Computed values

* ZnIn2SnP4 [I-4], temperature: 300: r2SCAN+rVV10 c-axis lattice thermal conductivity at 300 K from the Boltzmann transport equation with r2SCAN 39.20 W/m·K
* Ca3Pb2O7 [Cmc21]: r2SCANh E_form -2.14 eV per atom